When Bi on Si's site next to interstitial N in diamond cubic Si in Fd-3m (charge +1, spin 1/2, about Cs symmetry, nucleus: Si with 1 N at 1.76 Å and 3 Si at 2.33 to 2.41 Å, 3.08 Å from the atom with the most spin) is calculated with DFT-HSE06 (remark: sensitive to the k-mesh; the isotropic part lacks core polarization), the smallest-magnitude principal value of the ²⁹Si hyperfine tensor is -51.6 MHz, the middle principal silicon-29 HFC value by magnitude is -52.4 MHz and the silicon-29 hyperfine interaction along the principal axis of strongest coupling is -62.1 MHz.
We ran DFT-HSE06 on Rh_Si in 4H-silicon carbide (4H polytype, charge -2, spin 3/2, on the hexagonal site of Si, about C3v symmetry, nucleus: Si with 4 C at 1.82 to 1.90 Å, 3.07 Å from the atom with the most spin, mean of 6 alike) (remark: the isotropic part lacks core polarization) and found that its smallest-magnitude principal value of the ²⁹Si hyperfine tensor is -2.62 MHz, its middle principal silicon-29 HFC value by magnitude is -3.22 MHz and its silicon-29 hyperfine interaction along the principal axis of strongest coupling is -3.27 MHz.